At the rev-vdW-DF2 level, atomic I adsorbed on Si-terminated CoSi2(111) precovered with 4.0 (Cp) per nm² (supercell area of 1.49 nm²) (remark: the layer rearranges into a higher form than its reference, and a lower one may exist; the layer has a lower arrangement that the search missed) shows a shortest bond from adsorbate I to surface Co of 2.67 Å and a shortest bond from adsorbate I to surface Si of 2.75 Å.